Calculated properties

rev-vdW-DF2 run on H/Mo(110) adlayer system with atomic H, lateral cell area: 1.12 nm² finished: work function (0.9 per nm²) = 4.84 eV, mean Bader charge per adsorbate (0.9 per nm²) = -0.46 e, work function (2.7 per nm²) = 4.84 eV, mean Bader charge per adsorbate (2.7 per nm²) = -0.46 e, work function (5.3 per nm²) = 4.86 eV, mean Bader charge per adsorbate (5.3 per nm²) = -0.45 e
r²SCAN+rVV10 run on single Ir atom on freestanding graphene with a divacancy reconstructed into three pentagons and three heptagons, adsorbed state, 70-atom supercell of the sheet finished: work function (on the atom's side) = 4.13 eV
rev-vdW-DF2 run on layer of surface-bound methylcyclopentadienyl groups on (0001)-oriented ruthenium, lateral cell area: 1.02 nm² finished: work function (1.0 per nm²) = 4.36 eV, mean Bader charge per adsorbate (1.0 per nm²) = -0.34 e, work function (2.0 per nm²) = 3.79 eV, mean Bader charge per adsorbate (2.0 per nm²) = -0.43 e, work function (2.9 per nm²) = 3.46 eV, mean Bader charge per adsorbate (2.9 per nm²) = -0.51 e
PBEsol on rescaled r²SCAN geometries run on Mo2N (I41/amd, no. 141), freestanding 0.4-nm-thick (001)-oriented thin film, 6-atomic-layer-thick film (remark: this method missed its lab check on elements' work functions) finished: work function = 3.68 eV
PBEsol on rescaled r²SCAN geometries run on NbP (I41md, no. 109), freestanding [100]-oriented nanowire, 0.99 nm in diameter,, Nb8P8 per period, 16 atoms in total (remark: this method missed its lab check on elements' work functions) finished: work function = 4.39 eV
rev-vdW-DF2 run on adlayer of atomic N on Al-terminated D023-ZrAl3(110), lateral cell area: 1.47 nm² finished: work function (0.7 per nm²) = 4.22 eV, mean Bader charge per adsorbate (0.7 per nm²) = -2.15 e, work function (2.0 per nm²) = 4.17 eV, mean Bader charge per adsorbate (2.0 per nm²) = -2.15 e
rev-vdW-DF2 run on (111) facet of Al3Sc, Al/Sc-terminated, with adsorbed CO, lateral cell area: 1.16 nm² finished: work function (3.4 per nm²) = 5.17 eV, mean Bader charge per adsorbate (3.4 per nm²) = -0.34 e, work function (5.2 per nm²) = 5.47 eV, mean Bader charge per adsorbate (5.2 per nm²) = -0.49 e, work function (6.9 per nm²) = 5.66 eV, mean Bader charge per adsorbate (6.9 per nm²) = -0.53 e
rev-vdW-DF2 run on 1,3-cyclohexadiene on Ir(111), 1.03 nm² cell, chd: 1,3-cyclohexadiene (remark: at best metastable in rev-vdW-DF2; a forced packing, past saturation) finished: work function (3.9 per nm²) = 3.68 eV, mean Bader charge per adsorbate (3.9 per nm²) = -0.23 e
rev-vdW-DF2 run on an adlayer of atomic Mo on Si-terminated tetragonal MoSi2(112), 1.24 nm² cell (remark: the surface itself rearranges; at best metastable in rev-vdW-DF2; lies above a mixture of thinner and denser layers in rev-vdW-DF2) finished: work function (9.7 per nm²) = 4.31 eV, mean Bader charge per adsorbate (9.7 per nm²) = 0.07 e
rev-vdW-DF2 run on CH on Rh(211), lateral cell area: 1.07 nm² finished: work function (13.1 per nm²) = 3.87 eV, mean Bader charge per adsorbate (13.1 per nm²) = -0.30 e, work function (15.0 per nm²) = 3.68 eV, mean Bader charge per adsorbate (15.0 per nm²) = -0.27 e, work function (15.9 per nm²) = 3.51 eV, mean Bader charge per adsorbate (15.9 per nm²) = -0.26 e
r²SCAN+rVV10 run on initially bare Al(110), after adsorbing 1.1 I per nm², 0.90 nm² cell (remark: this method missed its lab check on level shifts) finished: work function = 4.28 eV, change in work function from the unmodified surface = 0.10 eV
r²SCAN run on NiAl (Pm-3m, no. 221), freestanding [111]-oriented nanowire, 0.65 nm in diameter,, Al7Ni7 per period, 14 atoms in total (remark: this method missed its lab check on elements' work functions) finished: work function = 4.44 eV
rev-vdW-DF2 run on an adlayer of C6H6 on Si-terminated C54-TiSi2(111), 1.82 nm² cell finished: work function (0.6 per nm²) = 4.47 eV, mean Bader charge per adsorbate (0.6 per nm²) = 0.02 e, work function (1.1 per nm²) = 4.39 eV, mean Bader charge per adsorbate (1.1 per nm²) = 0.00 e, work function (1.7 per nm²) = 4.35 eV, mean Bader charge per adsorbate (1.7 per nm²) = -0.01 e
PBEsol on rescaled r²SCAN geometries run on TaAs (I41md, no. 109), freestanding [100]-oriented nanowire, 0.8 nm in diameter,, Ta5As5 per period, 10 atoms in total (remark: this method missed its lab check on elements' work functions) finished: work function = 4.17 eV
RPBE on rescaled r²SCAN geometries run on WSi2 (I4/mmm), free-standing 0.77 nm diameter [001] nanowire, 27 atoms per repeat, as W9Si18 (remark: this method missed its lab check on elements' work functions; run without spin, though it may be magnetic) finished: work function = 4.48 eV
r²SCAN+rVV10 run on one In atom on free-standing graphene with a divacancy whose 4 rim atoms each carry one H, where it lands, in a periodic sheet of 74 atoms finished: work function (on the atom's side) = 3.70 eV